DFT results

compound & symmetry & functional & result \\
\hline
Ti4GaSn & P-6m2 & r2SCAN & density of states N(E) averaged over approximately E$_{F}$ ± 0.4 eV 0.881 states/eV per atom \\
Y$_{2}$NiZnO$_{6}$ & No. 148 & HSE06 & unit-cell edge length a 5.429 Å; c-axis length 12.59 Å; mass density 6.170 g/cm3; mean nearest-neighbor separation 1.946 Å; minimum nearest-neighbour distance 1.851 Å \\